hexagonal Ta₅N₆ in #193, O bound to the N vacancy, O next to 5 Ta and 1 N, including the vacancy's formation, O taken from H2O with release of H2, removed N referred to the pure element by r2SCAN+rVV10 on rescaled r2SCAN geometries (remark: not checked against measurements; the real crystal is probably full of vacancies, unlike this ideal one) => E_sol (no ZPE) 1.26 eV, impurity solution energy after r2SCAN zero-point correction 1.03 eV
MoP in P-6m2, Cd on Mo's site by PBEsol on r2SCAN geometries (remark: not checked against measurements) => defect formation energy of dissolved Cd, chemical potentials fixed by bulk Cd and bulk Mo 3.82 eV
Au_i in a-SiN:H ([H] = 20 at.%), charge -1, Fermi level at mid-gap, mean over cells' lowest sites by DFT-r2SCAN (remark: not checked against measurements; the glass is a bond-switching model) => solution energy relative to bulk Au 1.28 eV, E_sol vs. isolated Au atom -2.15 eV
porous methylated silica glass (SiCOH) containing two CH3 groups per three Si (modeled by Si₂₇C₁₈O₄₅H₅₄), one NO molecule, at one cell's lowest site, centred 2.78 Å from the nearest atom of the undisturbed glass, closest contact O to H 2.70 Å by r2SCAN+rVV10 (remark: not checked against measurements; the glass is a bond-switching model; the search can miss sites where the gas takes an electron or reacts) => energy of solution from the gas phase (negative if energetically favourable) -0.26 eV, zero-point energy (ZPE) contribution to the energy of solution 0.02 eV
an extra Pt atom in amorphous W2C, relaxed from the largest voids, mean over sites by DFT-r2SCAN (remark: not checked against measurements; a learned potential made the glass; an estimate, as the glass settled further at some sites) => solution energy relative to bulk Pt 0.47 eV
tetragonal Ta₄N₅ in #87, nitrogen-site manganese (MnN), the lowest of the inequivalent sites, rich limits set by the pure elements or spontaneous vacancies, ignoring other compounds by RPBE on r2SCAN geometries (remark: not checked against measurements) => solution energy of Mn under Ta-rich conditions, relative to bulk Mn 1.02 eV, solution energy of Mn under N-rich conditions, relative to bulk Mn 2.44 eV
W2C in P-31m, Rh on C's site, the lowest of the inequivalent sites by RPBE on r2SCAN geometries (remark: not checked against measurements) => dissolution energy of Rh with bulk Rh and diamond as reference states 4.18 eV
hexagonal Zr in #194, substitutional iridium (IrZr) by PBEsol on r2SCAN geometries (remark: not checked against measurements) => solution energy of Ir relative to bulk Ir -0.59 eV
Mo3Si in Pm-3n, Ti on Si's site by optB86b-vdW on r2SCAN geometries (remark: not checked against measurements) => defect formation energy of dissolved Ti, chemical potentials fixed by bulk Ti and bulk Si 1.14 eV
interstitial Ga in amorphous W₄N, relaxed from the largest voids, mean over sites by DFT-r2SCAN (remark: not checked against measurements; a learned potential made the glass; the glass settled further at some sites) => solution energy relative to bulk Ga 0.75 eV
orthorhombic Mo₂C in #60, molybdenum-site tantalum (TaMo), rich limits set by the pure elements or spontaneous vacancies, ignoring other compounds by DFT-r2SCAN (remark: not checked against measurements) => solution energy of Ta under Mo-rich conditions, relative to bulk Ta -0.89 eV, solution energy of Ta under C-rich conditions, relative to bulk Ta -1.14 eV
trigonal Nb₂N in #162, niobium-site osmium (OsNb), rich limits set by the pure elements or spontaneous vacancies, ignoring other compounds by PBEsol on r2SCAN geometries (remark: not checked against measurements) => solution energy of Os under Nb-rich conditions, relative to bulk Os 2.64 eV, solution energy of Os under N-rich conditions, relative to bulk Os 1.03 eV